Q: What does r2SCAN+rVV10 give for MgGa2Al (Pnma)?
A: The magnetic moment is 0.00 μB per atom.

Q: What does r2SCAN give for ScMgNi2Ge2 (P2_1/m) (no spin)?
A: The computed band gap is 0.00 eV.

Task: estimate the r2SCAN result for Ti3Ag2 (I4/mmm).
Answer: energy above competing phases 40 meV/atom, cohesive energy 3.97 eV/atom and states at Fermi level 0.83 per eV per atom

Task: estimate the HSE06 result for Ba3Ta2O8 (R-3m).
Answer: computed least direct gap 6.10 eV, density 6.54 g/cm³ and energy above competing phases 42 meV/atom